Calculated properties

Formula	Case	Functional	Remark	Result
fcc Cu(111) under a thin melt-quenched Cu2O layer	layer of 41 atoms per nm², mean of 2 samples, 89 Å² surface cell	r2SCAN	not checked against measurements; a learned potential made the layer	k∥-conserving fraction of electron reflection 0.38; share of reflected electrons that change band 0.00
antipolar o-HfO2 (Pbca)	clamped to the polar phase's (111) plane at -2% biaxial strain, in its own lowest orientation	r2SCAN+rVV10	not checked against measurements	total energy relative to the ferroelectric orthorhombic (Pca2_1) film -26.5 meV per formula unit
H-passivated Si0.25Ge0.75(001)-2×1, except at the reaction site	reaction Ge2H6(g) → GeH3* + GeH3* (dissociative adsorption) at the two atoms of one dimer (bare Si and bare Si), 2.51 nm² cell	HSE06-D3(BJ)//r2SCAN+rVV10 with a ωB97M-V cluster correction	not checked against measurements; one random arrangement of the alloy	ΔE_ads before reaction (negative if bound) -0.65 eV
proton dissociation step [Ru(C2H8N2)(H2O)4]^3+ <=> [Ru(C2H8N2)(OH)(H2O)3]^2+ + H^+ in water	ligand, in any protonation state: ethylenediamine	ωB97M-V/C-PCM//B3LYP-D4 with no outer waters and a literature proton hydration energy	the same calculation in ωB97M-V/SMD missed its lab check	acid ionization constant (pK_a) at 25 °C -11.0